| crystal | functional | shortest adsorbate-to-substrate N–Mo bond distance [angstrom] | shortest adsorbate-to-substrate Si–Mo bond distance [angstrom] | d_C–N of the adsorbed species [angstrom] | d_N–Si of the adsorbed species [angstrom] | d_Si–F of the adsorbed species [angstrom] |
|---|---|---|---|---|---|---|
| SiF2N(CH3)2 on Si-terminated Mo5Si3(110) | rev-vdW-DF2 | 2.41 | 2.45 | 1.49 | 1.82 | 1.63 |